First-principles data

| crystal | space group | case | method | remark | result |
|---|---|---|---|---|---|
| Sc3Zn2Ga | P-3m1 | +1.6% biaxial strain in the (0001) plane | DFT-HSE06 | - | near-Fermi-level density of states (DOS, window half-width ≈ 0.2 eV) 0.512 states/eV per atom; E(ε) − E(0) 6.275 meV/atom; mean biaxial stress (tension positive) 3.104 GPa |
| Ti3ReNi2 | P4/mmm | -1.5% uniaxial strain along [100] | r2SCAN+rVV10 | - | near-Fermi-level density of states (DOS, window half-width ≈ 0.2 eV) 0.994 states/eV per atom; E(ε) − E(0) 1.733 meV/atom; uniaxial stress (tension positive) -3.018 GPa |
| CoAu5 | Cmmm | - | PBEsol+DMFT | not the ground state | long-time d-shell moment in the paramagnet (maximum over sites) 1.876 μ_B; largest instantaneous d-shell moment m_inst 1.956 μ_B |
| Ti2GeAsTe2 | P-4m2 | - | PBEsol+DMFT | - | long-time d-shell moment in the paramagnet (maximum over sites) 0.101 μ_B; largest instantaneous d-shell moment m_inst 1.614 μ_B; quasiparticle mass renormalisation 1.153 |